Computed values

The (100) facet of Ti2CSi in Pmn21, No. 31 (8.9 Å film) was studied in DFT-PBEsol (remark: doubtful: it includes the strain energy of another functional's geometry), where its surface energy σ equals 2.36 J/m^2.
Within DFT-PBE, the (10-10) facet of Sc2InGaO6 (scandium indium gallium oxide) in P-3m1, No. 164 (8.7 Å film) (remark: doubtful: it includes the strain energy of another functional's geometry) is found to have a surface energy σ of 0.81 J/m^2.
The (11-20) surface of CuPt-ordered AlGaAs2 in R3m (12.2 Å film) was studied in PET-OMat-S (machine-learned potential), where its surface energy σ equals 0.63 J/m^2.
The (001) facet of rock salt PbSe (6.2 Å film) was studied in DFT-PBE (remark: doubtful: it includes the strain energy of another functional's geometry), where its surface energy σ equals 0.12 J/m^2.
Within PET-OMAD-S (machine-learned potential), the (010) facet of orthorhombic MgSiN2 (16.2 Å film) is found to have a surface energy σ of 2.08 J/m^2.
The (110) facet of ordered Sn0.5Ge0.5O2 in I41md, No. 109 (7.0 Å film) was studied in DFT-PBE, where its surface energy σ equals 0.82 J/m^2.
Within DFT-PBE, the (100) facet of double perovskite Sr2MgWO6 in I4/m, No. 87 (8.3 Å film) (remark: doubtful: it includes the strain energy of another functional's geometry) is found to have a surface energy σ of 1.30 J/m^2.
The (100) facet of AuCd-type MoIr (6.7 Å film) was studied in r2SCAN+rVV10 (remark: doubtful: it includes the strain energy of another functional's geometry), where its surface energy σ equals 3.14 J/m^2.
The (11-20) facet of B3As2Sb in P3m1, No. 156 (3.5 Å film) was studied in DFT-PBEsol, where its surface energy σ equals 1.08 J/m^2.
The (11-20) facet of Zn3S2Se in P3m1, No. 156 (3.9 Å film) was studied in DFT (LDA) (remark: doubtful: it includes the strain energy of another functional's geometry), where its surface energy σ equals 0.49 J/m^2.
The (010) facet of ordered Mg0.25Zn0.75O in Cm, No. 8 (8.1 Å film) was studied in DFT (r2SCAN) (remark: doubtful: it includes the strain energy of another functional's geometry), where its surface energy σ equals 1.27 J/m^2.
The (11-20) surface of AgCu in R-3m (6.9 Å film) was studied in WC (remark: doubtful: it includes the strain energy of another functional's geometry), where its surface energy σ equals 1.48 J/m^2.
The (010) facet of HfMoP2 (hafnium molybdenum phosphide) in Imm2, No. 44 (8.6 Å film) was studied in DFT-PBE, where its surface energy σ equals 2.25 J/m^2.
The (010) facet of ordered NbAs0.5P0.5 in Imm2, No. 44 (3.4 Å film) was studied in DFT-PBE (remark: doubtful: it includes the strain energy of another functional's geometry), where its surface energy σ equals 1.78 J/m^2.
Within DFT-PBEsol, the (10-10) facet of Ti2CO in R-3m, No. 166 (5.2 Å film) is found to have a surface energy σ of 3.14 J/m^2.
The (11-20) facet of intermetallic Li5Mg in P-6m2, No. 187 (7.7 Å film) was studied in MEAM (force field), where its surface energy σ equals 0.48 J/m^2.